Calculated properties

With r²SCAN+SOC, we obtain for half-Heusler URhSb a density of states N(E) averaged over approximately EF ± 0.2 eV of 1.700 states/eV per atom, a maximum spin magnetic moment on a single atom of 1.959 μ_B and a largest magnitude of the atomic orbital moment μL of 1.681 μ_B.